DFT results

[DFT-r2SCAN] Zr4C2Te (space group No. 166): volume per atom = 18 Å³ per atom
[DFT-r2SCAN] Ba2Au3In4Ge (space group No. 115): volume per atom = 26 Å³ per atom
[DFT-r2SCAN] Ni2Pt (space group No. 6): volume per atom = 12 Å³ per atom
[r2SCAN+rVV10] HgTaS2 (space group R-3m): volume per atom = 21 Å³ per atom
[DFT-r2SCAN] YAg2 (space group No. 74): volume per atom = 22 Å³ per atom
[r2SCAN+rVV10] La4GeAsI2 (space group No. 10): volume per atom = 33 Å³ per atom
[r2SCAN+rVV10] Ba2PtAuN (space group No. 123): volume per atom = 25 Å³ per atom
[r2SCAN+U] Ni2MnIrO8 (space group No. 65): volume per atom = 10 Å³ per atom